First-principles data

When InGaS2 [P-6m2] is calculated with PBE+D3(BJ), the ΔHf is -0.6 eV per atom.